DFT results

Calculations on atomic O adsorbed on amorphous SiO2 with 4.1 OH per nm² (coverage 0.69 per nm²) with HSE06-D3//r²SCAN+rVV10 (remark: the same calculation in r2SCAN+rVV10 missed its lab check; distant slab atoms move, so it may depend on the cell's size; one small patch, and a learned potential made the glass; the surface is metastable, as it has a lower form; a bond of the surface opens) yield an adsorption energy, defined as E(adsorbate/surface) − E(surface) − E(free adsorbate) of -1.67 eV and an adsorption energy with respect to 1/2 O2(g) of 1.04 eV. Calculations on Ta at the symmetric Σ11 (113)[1-10] tilt GB in face-centered cubic Rh (substituting for Rh, 1.19 solute atoms per nm²) with DFT-r2SCAN (remark: the solute's site lies off the boundary plane) yield a closest Ta-Rh approach of 2.50 angstrom, a tantalum solute charge by Bader partitioning of 1.61 e and a Δδ_n (normal expansion, relative to clean GB) of 0.02 angstrom. With transition-state theory on r²SCAN+rVV10, we obtain for the reaction HfCl4 → HfCl3* + Cl* at a full inhibitor layer of (dimethylamino)dimethyl(octyl)silane (bound by SiMe2(nOct)(NMe2) → SiC11H26N* + CH3*; 1.3 per nm²) on bare tungsten(110) (1.48 nm² cell, gas at 10 Pa) (remark: not checked against measurements; from a constrained structure, not a true saddle; the top may be a constrained point on the way into the layer; with estimated vibrations) an activation energy for reaction out of the adsorbed state from the Arrhenius equation at 250 °C of 0.59 eV, a log10(A / s⁻¹) for the reaction from the adsorbed state at 250 °C of 12.1, a log k (base 10, k in s⁻¹) for the surface reaction from the adsorbed state at 250 °C of 6.4, a log10 of the reverse rate constant in s⁻¹ at 250 °C of -2.0 and a log10 of forward reaction events per site per second at 250 °C, disregarding the reverse reaction of -1.9. Calculations on the gas-phase dissociative ionization e⁻ + 1-C6H12 → CH3CH2CH2CHCHCH2⁺ + H + 2 e⁻ (parent molecule: 1-hexene) with PBE0-D3(BJ)//ωB97X-D3(BJ) yield a 0 K thermochemical limit for the reaction of 10.66 eV. With ωB97X-D3(BJ), we obtain for gaseous Y(iPr-fmd)2 (name: bis(N,N'-diisopropylformamidinato)yttrium) a minimum center–ligand bond length r(Y–N) of 2.318 angstrom, a largest Y–N separation between centre and ligand of 2.341 angstrom, a smallest angle subtended at yttrium by two bonded nitrogen atoms of 59 degrees and a maximum N–Y–N valence angle of 148 degrees. Calculations on the gas-phase reaction NiCp2 + NH3 → NiCp(NH2) + CpH with transition-state theory on r²SCAN-D4//PBE0-D3(BJ) (remark: not checked against measurements; the saddle lies below the separated products; the barrier from the reactants' complex may be much higher) yield a lg(k′/s⁻¹) at 200 °C and 100 Pa coreactant partial pressure, pseudo-first-order of -10.5, a lg(k′/s⁻¹) at 300 °C and 100 Pa coreactant partial pressure, pseudo-first-order of -8.0 and a lg(k′/s⁻¹) at 400 °C and 100 Pa coreactant partial pressure, pseudo-first-order of -6.3. Calculations on the point defect Rh_Ga in monoclinic InGaZnO4 (IGZO) (space group P2/m, no. 10) (Ga and Zn ordered in rows, charge +1, spin 1/2, about Cs symmetry, nucleus: O with 1 Rh at 1.86 Å and 2 Zn at 2.06 Å, 1.86 Å from the atom with the most spin) with DFT-HSE06 yield an atomic p spin population ρ_p (PAW sphere) of 0.086 electrons. With ωB97X-D3(BJ), we obtain for gaseous SeCl(OMe)⁻ (doublet, anion of: chloro(methoxo)selenium) a Se–Cl distance of 2.628 angstrom, a Se–O distance of 1.871 angstrom and a Cl–Se–O angle of 164 degrees. With DFT-r2SCAN, we obtain for the Si adatom on Si-terminated B20 RhSi(110) (ideal cut, lowest-energy termination) (remark: not checked against measurements) a ν_0 along [001] from the Vineyard formula of 26 THz and an imaginary frequency of the transition state for diffusion along [001] (absolute value) of 3.2 THz. Calculations on the O-O pair (O off-centre on a vacant Ni site) in NiAl (space group Pm-3m) (CsCl type structure, 108-site supercell) with DFT-r2SCAN (remark: not checked against measurements; may include binding to the vacancy beside O; the two sharing one site, which wasn't tried, may be lower; the interaction reaches far, so further shells and periodic images may matter; only an order of magnitude, with no vibrational entropy) yield a common logarithm of the equilibrium pair formation constant at 100 °C (pairs over the product of unbound solutes, each normalised per host atom, at infinite dilution) of 17.7 and a common logarithm of the equilibrium pair formation constant at 400 °C (pairs over the product of unbound solutes, each normalised per host atom, at infinite dilution) of 9.6. With transition-state theory on HSE06-D3(BJ)//r²SCAN+rVV10, we obtain for butanethiol adsorbed on hydroxylated rutile SnO2(110), with 4.7 terminal OH and 4.7 bridging OH per nm² (1.29 nm² cell) (remark: not checked against measurements; sensitive to the slab's thickness) an E_a(molecular desorption, 250 °C) in the Arrhenius rate law of 0.60 eV, a log10 k_des (k_des in s⁻¹) for desorption of the intact molecule at 150 °C of 9.9, a log10 k_des (k_des in s⁻¹) for desorption of the intact molecule at 250 °C of 11.3, a log10 k_des (k_des in s⁻¹) for desorption of the intact molecule at 350 °C of 12.2 and a log10 k_des (k_des in s⁻¹) for desorption of the intact molecule at 450 °C of 12.9. With r²SCAN + T-matrix and Boltzmann transport, we obtain for the point defect Sc_Al in wurtzite aluminum nitride (space group P63mc, no. 186) (neutral, 1e20 defects/cm³) (remark: this method missed its lab check) a ⟨τ_ph-def⁻¹⟩ at 2 THz of 0.37 ns⁻¹, a ⟨τ_ph-def⁻¹⟩ at 3 THz of 2.6 ns⁻¹, a ⟨τ_ph-def⁻¹⟩ at 4 THz of 15 ns⁻¹, a ⟨τ_ph-def⁻¹⟩ at 6 THz of 160 ns⁻¹, a ⟨τ_ph-def⁻¹⟩ at 8 THz of 68 ns⁻¹ and a ⟨τ_ph-def⁻¹⟩ at 12 THz of 34 ns⁻¹. Calculations on the reaction Ru(EtCp)(dmpd) → C14H19Ru* + H* (by C-H scission; Ru(EtCp)(dmpd) = (2,4-dimethylpentadienyl)(ethylcyclopentadienyl)ruthenium) on bare molybdenum(110) (1.12 nm² cell) with rev-vdW-DF2//r²SCAN+rVV10 (remark: r2SCAN+rVV10 missed its lab check on barriers; a lower path may exist) yield a saddle-point energy relative to the isolated reactants of -2.81 eV. Calculations on polar orthorhombic (Pca21) ZrO2 with Ge on 6.25% of the cation sites ((111) film at -1% biaxial strain, one quasi-random Zr30Ge2O64 cell) with DFT-r2SCAN (remark: not checked against measurements) yield a cell length a of 5.306 angstrom, a lattice constant b of 5.028 angstrom and a lattice constant c of 5.062 angstrom. Calculations on t-HfO2 (space group P42/nmc) with uncompensated vacancies on 6.25% of the O sublattice (stress-free, Hf32O60 cell) with DFT-PBEsol (remark: not checked against measurements; the tetragonal cell is distorted, and is tetragonal only on average) yield a calculated E_gap (counting any defect levels) of 0.50 eV. With HSE06 ΔSCF on r²SCAN geometries, we obtain for F_O–N_O in bixbyite indium(III) oxide (space group Ia-3, no. 206) (charge 0, atom: F with 4 In at 2.24 to 2.53 Å, 4 O at 2.68 to 2.87 Å and 1 N at 2.88 Å, part of the defect) (remark: such values missed their lab check, which had only other elements) a F 1s binding energy minus that of fluorine substituting for oxygen in charge state +1 of -0.63 eV. Calculations on solid Zr(acac)3(OiPr) (molecular crystal, space group Pna21, 4 formula units per primitive cell) with rev-vdW-DF2 yield a D_calc of 1.479 g/cc, a shortest cell axis length of 8.161 angstrom, an intermediate lattice parameter of 8.352 angstrom and a longest lattice parameter of 29.491 angstrom. With DFT-r2SCAN, we obtain for an O atom (neighbours Ga at 1.82 Å (which has 4 O), Zn at 1.94 Å (3 O), Zn at 1.95 Å (5 O); 2.73 Å from the defect) at interstitial H (charge -1; as H on metal; nearest metals Zn at 1.6 Å, Ga at 1.8 Å, In at 3.0 Å, In at 3.2 Å and Zn at 3.3 Å) in amorphous In-Ga-Zn oxide (In:Ga:Zn = 2:1:1) (remark: such values missed their lab check; a learned potential made the glass; usually not the lowest form at this charge) a ¹⁷O C_Q of 5.53 MHz and an electric field gradient asymmetry parameter of 0.13. With ωB97M(2)//PBE0-D3(BJ), we obtain for the gas-phase reaction AlH(CH3)I → Al(CH3)I + H (remark: not checked against measurements) a molar enthalpy of reaction at 298 K of 347.5 kJ mol⁻¹. Calculations on an anti-aligned SnSe2 bilayer in the AbC AcB registry (under a vertical pressure of 2 GPa, sites lettered from the bottom, anions in capitals) with DFT (LDA) (remark: not checked against measurements) yield a vacuum-aligned VBM (upper-side vacuum) of -5.949 eV and a conduction-band minimum (CBM) measured from the upper-surface vacuum level of -5.470 eV. Calculations on isopropoxodimethylaluminium adsorbed on a full inhibitor layer of acetylacetone (enol) (bound by Hacac + OH* → C5H7O2* + H2O; 3.6 per nm²), less one molecule per cell, on amorphous Al2O3 surface bearing 7.2 OH groups per nm² (1.11 nm² cell, gas at 10 Pa) with transition-state theory on rev-vdW-DF2//r²SCAN+rVV10 (remark: not checked against measurements; a better pose may have been missed; one patch of a glass that a learned potential made; the slab has a lower form; with estimated vibrations) yield a log₁₀ of the equilibrium fractional surface coverage of the undissociated molecule at 250 °C, reactions excluded of -7.3. With PBEsol on HSE06 geometries, we obtain for the point defect Ga_Hf in monoclinic HfZrO4 (HZO) (space group Pc, no. 7) (polar orthorhombic phase, Hf and Zr in alternate (001) planes, charge 0, spin 1/2, about C1 symmetry, nucleus: Ga with 6 O at 1.98 to 2.05 Å, part of the defect, 2.03 Å from the atom with the most spin) (remark: a lower, rearranged state exists; the isotropic part lacks core polarization) an isotropic hyperfine parameter a(⁶⁹Ga) of -73.4 MHz and a dipolar hyperfine coupling T(⁶⁹Ga) (A∥ = A_iso + 2T) of 0.63 MHz. Calculations on the transition state in the aqueous oxidation of the Ge-Ge bond of GeH2(GeH3)-GeH3 (a cluster model of germanium) by peracetic acid (3 further explicit waters, etchant at 1 mol/L, one-step oxidation; at this point: 2 Ge-O bonds form, Ge-Ge breaks and O-O breaks) with B3LYP-D4/C-PCM yield a Ge-Ge bond distance (bond to the leaving group) of 2.578 angstrom, a magnitude of the unstable-mode frequency of 540 cm-1, a length of the forming Ge–O bond of 2.653 angstrom and an attack angle relative to the bond to the leaving group of 52 degrees. With B2GP-PLYP-D3(BJ)//ωB97X-D3(BJ), we obtain for gaseous RhCl(CO)⁺ (doublet, cation of: carbonylchlororhodium) an E_el(quartet) − E_el(doublet) of 0.41 eV.